First-principles data

interstitial O near the interface of SiO2 on 4H-SiC(1-100), 0.0 Å into the 4H-SiC from interface 2, bonded to 2 Si at charge +1, bonded to 2 Si at charge -2 by HSE06 (remark: one site in one model; one charge is only metastable; its rebonding leaves an atom further out short of a bond; the defect moves or rebonds away from this site; its depth differs with its charge; this method missed its lab check) -> transition level above valence band of 4H-SiC (0/-1) 3.53 eV, transition level below conduction band of 4H-SiC (0/-1) -0.39 eV, transition level above valence band of amorphous SiO2 (0/-1) 5.98 eV, transition level below conduction band of amorphous SiO2 (0/-1) 1.49 eV